DFT results

PET-OMat-S (machine-learned potential) run on CoTi₂S₃ (P6₃22) (remark: not the ground state; doubtful: the cell and its end members may not have kept one structure) finished: energy of mixing from TiS and CoS in the P63/mmc structure = 50.34 meV/atom